DFT results

crystal; system; method; remark; result
reaction (EtCp)* → cyclo[C(CHCH3)CHCHCHCH]* + H* on Al/Co-terminated CoAl(110); -; harmonic transition-state theory on rev-vdW-DF2; this method missed its lab check on barriers; "log10 of the forward rate constant in s⁻¹ (200 °C) 11.1; log10 of the forward rate constant in s⁻¹ (300 °C) 11.3; log10 of the forward rate constant in s⁻¹ (400 °C) 11.5; log10 of the backward rate constant in s⁻¹ (300 °C, per site at unit coverages) 6.5"
the reaction CH3C* → CH2C* + H* on Si-terminated tetragonal WSi2(112); -; harmonic transition-state theory on r²SCAN+rVV10//rev-vdW-DF2; the same calculation in rev-vdW-DF2 missed its lab check on barriers; "log10 of the forward rate constant in s⁻¹ (200 °C) 0.1; log10 of the forward rate constant in s⁻¹ (300 °C) 2.4; log10 of the forward rate constant in s⁻¹ (400 °C) 4.0"
*CH3CH2CH → *CH3CH2C + *H over Ru(0001); -; harmonic transition-state theory on r²SCAN+rVV10//rev-vdW-DF2; the same calculation in rev-vdW-DF2 missed its lab check on barriers; "log10 of the forward rate constant in s⁻¹ (200 °C) 13.0; log10 of the forward rate constant in s⁻¹ (300 °C) 13.1; log10 of the forward rate constant in s⁻¹ (400 °C) 13.1; log10 of the backward rate constant in s⁻¹ (300 °C, per site at unit coverages) 5.8"
the reaction SiHOCH(CH2N(CH3)2)(CH3)* → dmap* + SiH* on Ni/Si-terminated NiSi(111); dmap: 1-dimethylamino-2-propoxide; harmonic transition-state theory on RPBE//rev-vdW-DF2; "the surface itself rearranges; the saddle has no imaginary mode on a rigid slab; the barrier may be too low, as DFT didn't follow the whole path"; "log10 of the forward rate constant in s⁻¹ (200 °C) 12.3; log10 of the forward rate constant in s⁻¹ (300 °C) 12.4; log10 of the forward rate constant in s⁻¹ (400 °C) 12.4"
SiO* → O* + Si* step on silicon-terminated TaSi2(10-12); -; harmonic transition-state theory on rev-vdW-DF2; this method missed its lab check on barriers; "log10 of the forward rate constant in s⁻¹ (200 °C) 8.4; log10 of the forward rate constant in s⁻¹ (300 °C) 9.2; log10 of the forward rate constant in s⁻¹ (400 °C) 9.7; log10 of the reaction probability per collision from the gas (300 °C) 0.0"
cyclo[CH2CHCHCHCHCHCHCH](ads) + O(ads) → cyclo[CCHCH2CHCHCHCHCH](ads) + OH(ads) on Cu(111); -; harmonic transition-state theory on optB88-vdW//rev-vdW-DF2; the same calculation in rev-vdW-DF2 missed its lab check on barriers; "log10 of the forward rate constant in s⁻¹ (200 °C, per site at unit coverages) 3.6; log10 of the forward rate constant in s⁻¹ (300 °C, per site at unit coverages) 5.2; log10 of the forward rate constant in s⁻¹ (400 °C, per site at unit coverages) 6.4; log10 of the backward rate constant in s⁻¹ (300 °C, per site at unit coverages) 7.1"
elementary step *MoF → *Mo + *F on Mo(110); -; harmonic transition-state theory on RPBE//rev-vdW-DF2; -; "log10 of the forward rate constant in s⁻¹ (200 °C) 5.0; log10 of the forward rate constant in s⁻¹ (300 °C) 6.3; log10 of the forward rate constant in s⁻¹ (400 °C) 7.3; log10 of the backward rate constant in s⁻¹ (300 °C, per site at unit coverages) 10.3"
splitting of chemisorbed CH3I into adsorbed CH3 and an iodine adatom on Al-terminated Al3Ti(110); -; harmonic transition-state theory on r²SCAN+rVV10//rev-vdW-DF2; the same calculation in rev-vdW-DF2 missed its lab check on barriers; "log10 of the forward rate constant in s⁻¹ (200 °C) 6.1; log10 of the forward rate constant in s⁻¹ (300 °C) 7.2; log10 of the forward rate constant in s⁻¹ (400 °C) 8.0; log10 of the backward rate constant in s⁻¹ (300 °C, per site at unit coverages) -5.0; log10 of the reaction probability per collision from the gas (300 °C) -4.0"
CHCHCHCHCCH* → CHCHCHCCH* + CH* on Al-terminated θ-CuAl2(001); -; harmonic transition-state theory on RPBE//rev-vdW-DF2; the surface itself rearranges; "log10 of the forward rate constant in s⁻¹ (200 °C) 1.4; log10 of the forward rate constant in s⁻¹ (300 °C) 3.5; log10 of the forward rate constant in s⁻¹ (400 °C) 5.0; log10 of the backward rate constant in s⁻¹ (300 °C, per site at unit coverages) 1.4"
CH3C(O)2CHC(CH3)O(ad) → acac(ad) + O(ad) on rhodium (111); acac: acetylacetonate; harmonic transition-state theory on rev-vdW-DF2; this method missed its lab check on barriers; "log10 of the forward rate constant in s⁻¹ (200 °C) 11.3; log10 of the forward rate constant in s⁻¹ (300 °C) 11.5; log10 of the forward rate constant in s⁻¹ (400 °C) 11.6; log10 of the backward rate constant in s⁻¹ (300 °C, per site at unit coverages) 3.6"
hydrogen loss from adsorbed CH2CHC (CH2CHC* → CHCHC* + H*) on the Mo/Si-terminated (110) slab of tetragonal MoSi2; -; harmonic transition-state theory on rev-vdW-DF2; this method missed its lab check on barriers; "log10 of the forward rate constant in s⁻¹ (200 °C) 3.4; log10 of the forward rate constant in s⁻¹ (300 °C) 5.0; log10 of the forward rate constant in s⁻¹ (400 °C) 6.2; log10 of the backward rate constant in s⁻¹ (300 °C, per site at unit coverages) 4.5"
elementary step *SiIOC(CH3)(CHC(CH3)(O)) → *acac + *SiI over PtSi(011) (Si-terminated, cell with b < a < c); acac: acetylacetonate; harmonic transition-state theory on optB88-vdW//rev-vdW-DF2; "the same calculation in rev-vdW-DF2 missed its lab check on barriers; a much lower path may exist"; "log10 of the forward rate constant in s⁻¹ (200 °C) -2.5; log10 of the forward rate constant in s⁻¹ (300 °C) 0.5; log10 of the forward rate constant in s⁻¹ (400 °C) 2.6; log10 of the backward rate constant in s⁻¹ (300 °C, per site at unit coverages) 4.2"